Compound; Space group; Case; Theory; Result; expt.
PtVHfSe6; P3m1, No. 156; (11-20) biaxial strain, ε = +2%; PBE+D3(BJ); magnetization M 0.13 μB per atom; -
tetragonal barium titanate; P4mm, No. 99; +1% [100] uniaxial strain, lateral dimensions fixed; optB86b-vdW; conduction-band effective mass 0.64 m0; unstrained BaTiO3 (P4mm): electron mass = 6.5 m_e
Bi2SnInCu2Pd2; P3m1, No. 156; [1-100]–[0001] shear strain: +3.38%; r2SCAN+rVV10; density of states within about 0.2 eV of the Fermi energy 0.340 states/eV per atom; -
WSeTe; -; nanosheet; PBEsol+SOC; ionization potential (IP) 4.62 eV; -